Calculated properties

DFT (PBE) gives MnCoSSe in P$\bar{6}$m2, No. 187 (remark: doubtful) a density of states N(E) averaged over approximately E$_{F}$ ± 0.4 eV of 0.880 states/eV per atom, a spin polarization near the Fermi level of 6.75 % and a largest on-site spin moment of 3.759 Bohr magnetons.